rhombohedral SrLaPSe (R3m) by r²SCAN+rVV10 and r²SCAN -> centre wavenumber of the strongest Raman band 169 cm-1, integrated intensity of the strongest Raman line as a percentage of the total 50, scattering efficiency of the strongest Raman line 1100 ×10⁻⁹ per cm per sr, summed Raman efficiency ΣS_i (all peaks) 2100 ×10⁻⁹ per cm per sr, mean ε∞ 7.36
orthorhombic CaAu2SnSe4 (I222) by r²SCAN+rVV10 and r²SCAN -> centre wavenumber of the strongest Raman band 183 cm-1, integrated intensity of the strongest Raman line as a percentage of the total 58, scattering efficiency of the strongest Raman line 10000 ×10⁻⁹ per cm per sr, summed Raman efficiency ΣS_i (all peaks) 18000 ×10⁻⁹ per cm per sr, mean ε∞ 7.21
orthorhombic SrGeOSe2 (P2_12_12_1) by r2SCAN -> centre wavenumber of the strongest Raman band 193 cm-1, integrated intensity of the strongest Raman line as a percentage of the total 37, scattering efficiency of the strongest Raman line 1200 ×10⁻⁹ per cm per sr, summed Raman efficiency ΣS_i (all peaks) 3200 ×10⁻⁹ per cm per sr, mean ε∞ 4.61
monoclinic MoO3 (Pc) by r2SCAN -> centre wavenumber of the strongest Raman band 796 cm-1, integrated intensity of the strongest Raman line as a percentage of the total 16, scattering efficiency of the strongest Raman line 2600 ×10⁻⁹ per cm per sr, summed Raman efficiency ΣS_i (all peaks) 16000 ×10⁻⁹ per cm per sr, mean ε∞ 5.26; vs measured: MoO3 (Pnma): electronic permittivity 5.31
tetragonal SrCaSi2P4 (I-4) by r2SCAN -> centre wavenumber of the strongest Raman band 220 cm-1, integrated intensity of the strongest Raman line as a percentage of the total 22, scattering efficiency of the strongest Raman line 650 ×10⁻⁹ per cm per sr, summed Raman efficiency ΣS_i (all peaks) 3000 ×10⁻⁹ per cm per sr, mean ε∞ 8.59
rhombohedral CdZnTe2 (R3m) by r²SCAN+rVV10 and r²SCAN -> centre wavenumber of the strongest Raman band 125 cm-1, integrated intensity of the strongest Raman line as a percentage of the total 81, scattering efficiency of the strongest Raman line 320 ×10⁻⁹ per cm per sr, summed Raman efficiency ΣS_i (all peaks) 390 ×10⁻⁹ per cm per sr, mean ε∞ 7.74
Ag2SiS3 (Cmc21) by r2SCAN -> centre wavenumber of the strongest Raman band 326 cm-1, integrated intensity of the strongest Raman line as a percentage of the total 22, scattering efficiency of the strongest Raman line 880 ×10⁻⁹ per cm per sr, summed Raman efficiency ΣS_i (all peaks) 3900 ×10⁻⁹ per cm per sr, mean ε∞ 6.17
tetragonal Al2BiAs (I-42d) by r²SCAN+rVV10 and r²SCAN -> centre wavenumber of the strongest Raman band 303 cm-1, integrated intensity of the strongest Raman line as a percentage of the total 42, scattering efficiency of the strongest Raman line 5500 ×10⁻⁹ per cm per sr, summed Raman efficiency ΣS_i (all peaks) 13000 ×10⁻⁹ per cm per sr, mean ε∞ 11.08
Hf3ZrO8 (P1) by r2SCAN -> centre wavenumber of the strongest Raman band 373 cm-1, integrated intensity of the strongest Raman line as a percentage of the total 9, scattering efficiency of the strongest Raman line 55 ×10⁻⁹ per cm per sr, summed Raman efficiency ΣS_i (all peaks) 600 ×10⁻⁹ per cm per sr, mean ε∞ 4.79
γ-BaAlF5 (P2_1) by r2SCAN -> centre wavenumber of the strongest Raman band 504 cm-1, integrated intensity of the strongest Raman line as a percentage of the total 15, scattering efficiency of the strongest Raman line 4.1 ×10⁻⁹ per cm per sr, summed Raman efficiency ΣS_i (all peaks) 27 ×10⁻⁹ per cm per sr, mean ε∞ 2.21
rhombohedral K3B6O10Cl (R3m) by r2SCAN -> centre wavenumber of the strongest Raman band 310 cm-1, integrated intensity of the strongest Raman line as a percentage of the total 20, scattering efficiency of the strongest Raman line 7.7 ×10⁻⁹ per cm per sr, summed Raman efficiency ΣS_i (all peaks) 39 ×10⁻⁹ per cm per sr, mean ε∞ 2.41
trigonal Mg4Sb2O9 (P-3c1) by r2SCAN -> centre wavenumber of the strongest Raman band 731 cm-1, integrated intensity of the strongest Raman line as a percentage of the total 54, scattering efficiency of the strongest Raman line 240 ×10⁻⁹ per cm per sr, summed Raman efficiency ΣS_i (all peaks) 440 ×10⁻⁹ per cm per sr, mean ε∞ 3.38
chalcopyrite NaPN2 (I-42d) by r2SCAN -> centre wavenumber of the strongest Raman band 496 cm-1, integrated intensity of the strongest Raman line as a percentage of the total 86, scattering efficiency of the strongest Raman line 140 ×10⁻⁹ per cm per sr, summed Raman efficiency ΣS_i (all peaks) 170 ×10⁻⁹ per cm per sr, mean ε∞ 3.78
orthorhombic PNF2 (Cmc2_1) by r²SCAN+rVV10 and r²SCAN -> centre wavenumber of the strongest Raman band 624 cm-1, integrated intensity of the strongest Raman line as a percentage of the total 40, scattering efficiency of the strongest Raman line 53 ×10⁻⁹ per cm per sr, summed Raman efficiency ΣS_i (all peaks) 130 ×10⁻⁹ per cm per sr, mean ε∞ 2.29
monoclinic K3VO2(SO4)2 (P2_1) by r2SCAN -> centre wavenumber of the strongest Raman band 977 cm-1, integrated intensity of the strongest Raman line as a percentage of the total 10, scattering efficiency of the strongest Raman line 28 ×10⁻⁹ per cm per sr, summed Raman efficiency ΣS_i (all peaks) 290 ×10⁻⁹ per cm per sr, mean ε∞ 2.34
monoclinic CaV2O6 (C2/c) by r2SCAN -> centre wavenumber of the strongest Raman band 986 cm-1, integrated intensity of the strongest Raman line as a percentage of the total 33, scattering efficiency of the strongest Raman line 280 ×10⁻⁹ per cm per sr, summed Raman efficiency ΣS_i (all peaks) 850 ×10⁻⁹ per cm per sr, mean ε∞ 3.33